- silicon vacancy (V_Si) in the vicinity of the Si(001)-Si₃N₄ interface, Si side of interface 1, depth 2.5 Å, site with 4 Si neighbors, EF = E_VBM of Si, Si reference: HISS (remark: one site in one model; includes a wider rearrangement of the stack; its rebonding leaves an atom further out short of a bond; not converged with the cell's size; not checked against measurements) E_form(q = 0) 3.33 eV, E_form(q = -2) 5.54 eV
- indium monophosphide, In interstitial, N↑ − N↓ equivalent to 0 μB at q = +3 and 1 μB at q = +2: DD-r2SCAN + one-dimensional multiphonon theory with HSE06 coupling (remark: other routes probably dominate; such values missed their lab check badly, and real capture can be far faster) direct nonradiative multiphonon electron capture cross section at T = 300 K, initial charge state +3 1.5e-22 cm²
- amorphous HfO₂ bearing 6.7 fluorine atoms per square nanometer, C atom (bonded to 2 H, C and Zn) of intact adsorbed ZnEt2, coverage 0.84 × 10¹⁴ cm⁻²: PBEsol ΔSCF on r2SCAN+rVV10 geometries (remark: not checked against measurements; one small patch, and a learned potential made the glass; the surface is metastable, as it has a lower form; a bond of the surface opens) core-level C 1s binding-energy shift relative to C bonded to 2 H, C and Zn in gaseous ZnEt2 -0.30 eV
- Ge–H bond cleavage in GeH₃-H by NH₂O⁻ in aqueous solution, reactants plus 3 explicit H2O, etchant conc. 1 M, direct non-adduct route: PBE0-D3(BJ)/SMD//B3LYP-D4 (remark: this method missed its lab check) free energy of the pre-reaction complex with respect to the isolated reactants at 25 °C 22.4 kJ mol⁻¹, ΔG(separated reactants → intermediate) at 25 °C, with the bond cleaved and a new substituent on the central atom 114.5 kJ mol⁻¹, ΔG‡(TS2, H transfer) measured from the separated reactants at 25 °C 117.7 kJ mol⁻¹, relative Gibbs energy of the post-reaction complex (25 °C, separated reactants as zero) 25.7 kJ mol⁻¹
- anatase TiO2 with 1 La for Ti and 1 Sb for Ti in 16 formula units, lowest arrangement found, stress-free, space group P1, the ideal anatase cell's axes a ≤ b: r2SCAN+rVV10 (remark: not checked against measurements; functionals give different space groups) length of lattice vector a 3.785 Å, cell parameter along the b axis 3.810 Å, lattice parameter c 9.966 Å, volume per formula unit 35.92 Å3, maximum absolute deviation of the lattice angles α, β, γ from 90° 0.3 °
- (101) surface of α-cristobalite SiO₂ with 4.9 Q³ silanols per nm², reaction Y-O-H* + ZrCl4 → Y-O-ZrCl3* + HCl (next cycle's ligand exchange; following O-H* + YCp3 → O-Y(C5H5)2* + CpH and then O-Y(C5H5)2* + H2O → O-Y(C5H5)(OH)* + CpH and then O-Y(C5H5)(OH)* + H2O → O-Y(OH)2* + CpH; the grafted Y is bonded to three O and one OH of the surface), simulation cell of area 1.63 nm²: HSE06-D3(BJ)//r2SCAN+rVV10 (remark: a surface group had already gained or lost an atom, unlike in the equation; the starting fragment isn't quite the equation's) theoretical thin-slab band gap including surface states before the reaction 6.60 eV, vacuum-aligned highest occupied eigenvalue of the initial slab -7.75 eV, lowest unoccupied energy level of the starting slab with respect to vacuum -1.15 eV, theoretical energy gap of the thin slab including surface states at the reaction's saddle point 4.33 eV, theoretical E_gap (thin slab, incl. surface states, after reaction, any gas product removed) 5.87 eV, post-reaction HOMO level of the slab relative to E_vac (any gaseous by-product removed) -8.33 eV
- wurtzite GaN (P63mc), interstitial Pt, charge +3, spin 1/2, about C1 symmetry, nucleus: Ga with 4 N at 1.82 to 2.08 Å and 1 Pt at 2.40 Å, 2.4 Å from the atom with the most spin: r2SCAN on HSE06 geometries (remark: this charge is never the stable one; the isotropic part lacks core polarization; in a test radical the isotropic part was over 25% off the all-electron value) gallium-69 contact hyperfine constant -24.8 MHz, axial hyperfine coupling constant b of ⁶⁹Ga (with A∥ = a + 2b) 1.08 MHz
- SiO₂ on a Si(110) substrate, Si dangling bond (backed by three Si, a centre of the Pb family) with added F near the interface, distance from interface 2 into the Si: 0.9 Å: DFT-HSE06 (remark: one site in one model) total spin magnetization in charge state 0 0.00 Bohr magnetons, nearest-neighbour distance of the F atom (F–Si), q = 0 1.617 Å, IAO partial charge on F (charge state 0) -0.54 e
- dissociation of SiH₃N(CH₃)₂* into N(CH₃)₂* and SiH₃* on the Si-terminated Mo₃Si(110) slab precovered by CO at 3.0 per nm², A = 1.35 nm²: r2SCAN+rVV10//rev-vdW-DF2 (remark: the same calculation in rev-vdW-DF2 missed its lab check on clean surfaces' barriers) forward activation barrier from the adsorbed reactant 1.71 eV, apparent activation barrier, referenced to the gas-phase reactant -0.78 eV, TS energy shift, covered minus clean surface, gas-referenced 0.03 eV
- a-Ga-Zn-O (cation ratio Ga:Zn = 1:1), Zn atom (neighbours O at 1.93, 1.93 and 2.06 Å; H at 1.74 Å; nearest metal Zn at 2.76 Å; 1.74 Å from the defect) at interstitial H (charge -1; as H on metal; nearest metals Zn at 1.7 Å, Zn at 1.8 Å, Zn at 2.3 Å, Zn at 2.4 Å and Zn at 2.7 Å): HSE06 on r2SCAN geometries (remark: such values missed their lab check; a learned potential made the glass; usually not the lowest form at this charge; includes a lasting rearrangement of the glass) ⁶⁷Zn NQCC (C_Q) -26.3 MHz, EFG asymmetry parameter η 0.41
- amorphous In-Ga oxide (In:Ga = 1:2), O atom (neighbours Ga at 1.83 Å (which has 4 O), Ga at 1.93 Å (4 O), Ga at 1.94 Å (5 O)), defect-free, quenched sample 6, 1 eV broadening, energy scale calibrated to ZnO's measured peak: r2SCAN with half a core hole (remark: not checked against measurements; a learned potential made the glass) X-ray absorption cross-section σ at O K-edge peak 1 of 2 1.33 Mb, maximum cross-section σ_max of O K-edge absorption peak 2 of 2 1.09 Mb
- gas-phase ligand exchange TaH3Cp2 + Zn(C2H5)2 → TaH2(C2H5)Cp2 + ZnH(C2H5): PW6B95-D3(BJ)//ωB97X-D3(BJ) (remark: not checked against measurements) ΔH_rxn at 298 K 38.6 kJ mol⁻¹
- initially clean Si(111)-(2×2) adatom–rest-atom surface after adsorption of 2.6 Br atoms per nm², cell area 1.53 nm²: r2SCAN+rVV10 (remark: from a provisional projection) ICOHP_avg,before of retained Si–Si back bonds for surface Si that ends up bonded to 1 added Br -5.03 eV, final-state average ICOHP of the unbroken back bonds to Si of surface Si atoms having 1 added Br neighbors -5.02 eV
- the reaction Ru(C2H5)Cp(CO)2* → Ru(C2H5)(CO)2* + (Cp)* on Ru(0001) precovered with 3.8 NH per nm², 1.59 nm² cell: harmonic transition-state theory on optB88-vdW//rev-vdW-DF2 (remark: the same calculation in rev-vdW-DF2 missed its lab check on clean surfaces' barriers; DFT didn't follow the whole path; may be too fast, as any rise to the separated fragments isn't counted) decadic logarithm of the forward rate coefficient in s⁻¹ at 200 °C 6.0, decadic logarithm of the forward rate coefficient in s⁻¹ at 300 °C 7.2, decadic logarithm of the forward rate coefficient in s⁻¹ at 400 °C 8.1, log10 of the reactive uptake coefficient at 300 °C, excluding site blocking by the layer 0.0
- the gas-phase dissociative ionization e⁻ + Sn(dmae)2 → Sn(dmae)⁺ + dmae + 2 e⁻, dmae: 2-dimethylaminoethoxo: PBE0-D3(BJ)//ωB97X-D3(BJ) (remark: not checked against measurements) reaction threshold energy from thermochemistry at 0 K 9.18 eV
- cubic niobium(III) nitride (No. 225), (110)[11̄0] shear at a constant hydrostatic pressure of 8 GPa, other stress components relaxed, stress and strain relative to the hydrostatic state: DFT-r2SCAN (remark: in r2SCAN the structure is unstable, or nearly so, even before it's strained) shear stress based on instantaneous area at a shear strain γ of 19.2% 29.9 GPa, shear stress based on instantaneous area at a shear strain γ of 21% 28.6 GPa
- gaseous TaCl2(OH), name: dichloro(hydroxo)tantalum: binary-encounter-Bethe (BEB) theory on G0W0 levels//ωB97X-D3(BJ) (remark: not checked against measurements; a ground state's spin is unsure; spin-contaminated) total electron-impact ionization cross section at 8 eV 0.298 Å², total electron-impact ionization cross section at 10 eV 0.924 Å², total electron-impact ionization cross section at 12 eV 1.45 Å², total electron-impact ionization cross section at 15 eV 3.31 Å², total electron-impact ionization cross section at 20 eV 6.64 Å², total electron-impact ionization cross section at 30 eV 10.8 Å²
- Mo(PhMe)2 adsorbed on Mo(110) precovered with 1.1 PhMe per nm², A = 1.75 nm²: optB88-vdW//rev-vdW-DF2 (remark: the same calculation in rev-vdW-DF2 missed its lab check on clean surfaces) Ead (negative = bound) -1.66 eV, adsorption energy difference from the bare surface (positive if weaker) 0.28 eV
- gaseous MnS, name: manganese monosulfide: binary-encounter-Bethe (BEB) theory on Hartree-Fock orbitals with an ωB97M-V threshold (remark: not checked against measurements; its ionization threshold is unsure) total electron-impact ionization cross section at 10 eV 0.864 Å²
- β-Si₃N₄ (0001) surface holding 6.0 F atoms and 6.0 NH species per nm², surface F atom (bonded to Si, and to Al of the adsorbate; level with the adsorbate-free surface's top heavy atom) beside intact adsorbed AlEt3, coverage 0.67 × 10¹⁴ cm⁻²: HSE06 ΔSCF on r2SCAN+rVV10 geometries (remark: its lab check passed, but had no case like this; at best metastable, as a reacted form is lower) F 1s binding energy (referenced to the vacuum level of the adsorbate-free surface, calibrated to one measured line) 692.44 eV
- halite-structure MgO with 1 Zr at Mg sites plus 1 Mg vacancy, 16 formula units per cell, lowest-energy config. found, stress = 0, SG I4/mmm, pseudocubic a ≤ b ≤ c: DFT (LDA) (remark: the same calculation in r2SCAN+rVV10 missed its lab check) soft TO mode frequency for E ∥ a 267 cm-1, frequency of the b-polarised soft phonon 267 cm-1, soft-mode frequency (E ∥ c) 286 cm-1, proportion of the ionic dielectric response along a arising from the soft phonon 0.13, fractional soft-mode contribution to ε_ion along b 0.13, fraction of the c-axis ionic permittivity due to the soft mode 0.41
- gas-phase abstraction Ta((CH3)3CN)(N(CH3)2)3 + CH3 → Ta((CH3)3CN)(CH3NCH2)(N(CH3)2)2 + CH4: PW6B95-D3(BJ)//ωB97X-D3(BJ) (remark: the same calculation in ωB97M-V missed its lab check on transition metals' reaction enthalpies) ΔH_rxn at 298 K -71.9 kJ mol⁻¹
- vitreous Y₂O₃, reaction Y-O + NH3 → Y-NH2 + H-O of one molecule with one Y-O bond, for one 2.21 Å bond chosen as representative, with 6 O around the Y under attack and 4 Y around the leaving O, at 94°, 106° and 132° to the bond: PBE0-D3(BJ) on r2SCAN+rVV10 geometries (remark: a learned potential made the glass; the attacked bond doesn't fully break) theoretical Γ-point electronic gap of the cell in the reaction's final state 5.72 eV
- cubic osmium monosilicide (No. 221), rearranged defect that started as N on the Os site: RPBE + defect scattering theory (remark: not checked against measurements; a host atom left its site as it relaxed; spin-orbit coupling would change it; another form has nearly the same energy) dilute-limit defect resistivity per at.% 25.3 μΩ cm per at.%
- amorphous In-Zn oxide (In:Zn = 1:1), O atom (bonded to 3 In and 1 Zn; 3.97 Å from the defect) at an O vacancy with one H 3.6 Å away (charge -1; as H on metal; the missing O was bonded to 1 In and 3 Zn; the metals nearest to the vacant site are In at 2.0 Å, Zn at 2.1 Å, In at 2.4 Å, In at 2.6 Å and Zn at 3.1 Å): HSE06 on r2SCAN geometries (remark: such values missed their lab check; a learned potential made the glass; it may ionize in a larger cell; metals trap two of the electrons, and in HSE06 such forms are almost never as stable as charge +1) nuclear quadrupole coupling constant C_Q of ¹⁷O -2.48 MHz
- C (Fd-3m), Ge on C's site next to O on C's site, charge -1, spin 1/2, about C1 symmetry: DD-PBE0 on HSE06 geometries integrated spin density summed over all C sites 0.90 electrons, integrated spin density summed over all Ge sites 0.00 electrons, integrated spin density summed over all O sites 0.10 electrons
- polar orthorhombic (Pca21) Hf0.5Zr0.5O2 with Sr on 3.12% of the cation sites and Ta on 6.25% of the cation sites, stress-free, one quasi-random Zr15Hf14Ta2SrO64 cell, uniform polarization reversal with the polar and spacer layers swapping roles: HSE06 on r2SCAN+rVV10 geometries theoretical bandgap (at the transition state) 5.55 eV
- clean Ge(100)-p(2×2) with buckled dimers, band of the C-H stretch of CH3 bonded to N (the highest in wavenumber of 3 such; 3 modes per cell) at the reacting site after the step Hf(NMe2)4 → Hf(NMe2)3* + NMe2*, simulation cell of 1.3 nm²: rev-vdW-DF2 (remark: not checked against measurements; the product may have lower forms) per-cell infrared absorption intensity for light polarized normal to the surface 65 km/mol
- oxygen vacancy near the Al₂O₃/GaN(0001) interface, 1.1 Å into the amorphous Al2O3 from interface 2, the N face, (000-1), of GaN against Al2O3, total charge +2, reaction: among the atoms of H in the O vacancy + H on a nearby anion, a step that breaks N-H, Al-H, Al-O, Al-H and Al-O and forms N-Al, Al-H, Al-H and O-H: DFT-HSE06 (remark: one path at one site in one model; not checked against measurements) energy of the final state relative to the initial state -0.17 eV
- W2C (P-31m), N trapped at a vacancy of C, the lowest of the inequivalent C sites, N next to 6 W: r2SCAN+rVV10 on rescaled r2SCAN geometries (remark: not checked against measurements; the lowest interstitial has a host atom off its site, which may take a high barrier to reach; in the undisturbed crystal it would dissolve less, bind to vacancies more strongly and perhaps move faster; includes the vacancy's move to another kind of site) Eb of interstitial N to the vacancy (no ZPE, Eb > 0 for attraction) 1.13 eV, energy released when the vacancy captures an interstitial N atom (positive if exothermic, with r²SCAN zero-point correction) 1.13 eV
- a-InGaZnO₄ model prepared by cooling at 3 K/ps, H atom (neighbours In at 1.93 Å (which has 5 O), In at 2.02 Å (4 O); nearest O at 2.63 and 2.63 Å) at an O vacancy holding two H (charge +2; as one H on metal and a hydroxyl; the missing O was bonded to 2 In and 2 Zn; nearest metals In at 2.1 Å, In at 2.1 Å, Zn at 2.2 Å, Zn at 2.5 Å and Ga at 3.4 Å): DFT-r2SCAN (remark: such values missed their lab check, which had only other elements; a learned potential made the glass; the sign means little, as η is near 1) C_Q(²H) 0.029 MHz, EFG asymmetry parameter η 0.93
- tetragonal TiAlN₂ (No. 141), V_Al–He complex: PBEsol on rescaled r2SCAN geometries (remark: not checked against measurements; the lone vacancy reconstructs, with one Ti atom moved from its own site to a site of Al) log10 of the vacancy concentration per host atom required to trap 50% of the He at 100 °C -53.5, log10 of the vacancy concentration per host atom required to trap 50% of the He at 400 °C -29.8, log10 of the vacancy concentration per host atom required to trap 50% of the He at 800 °C -18.8